* MoCr2PtN in P4/mmm: DFT (r2SCAN) (ρλ)_max (worst transport axis) 11.4 ×10⁻¹⁶ Ω m²
* As<sub>7</sub>Cu<sub>9</sub>Mn<sub>3</sub>Pr<sub>2</sub> in P-6: DFT (r2SCAN) (ρλ)_max (worst transport axis) 205 ×10⁻¹⁶ Ω m², degree of spin polarization of the current -1 %
* MgTi2Pt4Zn in R-3m: DFT (r2SCAN) (ρλ)_max (worst transport axis) 9.59 ×10⁻¹⁶ Ω m²
* La<sub>2</sub>Sn<sub>4</sub>Y<sub>3</sub> in P2<sub>1</sub>/c: DFT (r2SCAN) (ρλ)_max (worst transport axis) 79.5 ×10⁻¹⁶ Ω m²
* Au<sub>3</sub>NiSc<sub>4</sub> in P4/mmm: DFT (r2SCAN) (ρλ)_max (worst transport axis) 10.9 ×10⁻¹⁶ Ω m²
* CaIn<sub>2</sub>Pd<sub>9</sub> in P4/mmm: DFT (r2SCAN) (ρλ)_max (worst transport axis) 17.5 ×10⁻¹⁶ Ω m²
* Rh<sub>2</sub>ScY in P4/mmm: DFT (r2SCAN) (ρλ)_max (worst transport axis) 17.7 ×10⁻¹⁶ Ω m²
* Cu<sub>2</sub>La<sub>3</sub>Pd<sub>7</sub> in R-3m: DFT (r2SCAN) (ρλ)_max (worst transport axis) 28.5 ×10⁻¹⁶ Ω m²
* Ca<sub>2</sub>Ge<sub>4</sub>Ni<sub>3</sub>Pt in P-4m2: DFT (r2SCAN) (ρλ)_max (worst transport axis) 47.4 ×10⁻¹⁶ Ω m², degree of spin polarization of the current 14 %
* AgAu<sub>2</sub>Pt in P4/mmm: DFT (r2SCAN) (ρλ)_max (worst transport axis) 11.1 ×10⁻¹⁶ Ω m²
* NiSn<sub>8</sub>Sr<sub>4</sub> in Pmm2: DFT (r2SCAN) (ρλ)_max (worst transport axis) 142 ×10⁻¹⁶ Ω m²
* Sc5Sb in Cmmm: DFT (r2SCAN) (ρλ)_max (worst transport axis) 23.5 ×10⁻¹⁶ Ω m², degree of spin polarization of the current -3 %
* OsPa<sub>2</sub>Si<sub>2</sub> in Immm: DFT (r2SCAN) (ρλ)_max (worst transport axis) 20.6 ×10⁻¹⁶ Ω m²
* Al<sub>9</sub>Ga<sub>2</sub>SiZr<sub>4</sub> in Pmmm: DFT (r2SCAN) (ρλ)_max (worst transport axis) 45.5 ×10⁻¹⁶ Ω m²
* AgNiPdO4 in Imma: r2SCAN+U (ρλ)_max (worst transport axis) 154 ×10⁻¹⁶ Ω m², degree of spin polarization of the current 100 %
* Ni<sub>6</sub>Y<sub>5</sub> in Cmmm: DFT (r2SCAN) (ρλ)_max (worst transport axis) 38.3 ×10⁻¹⁶ Ω m²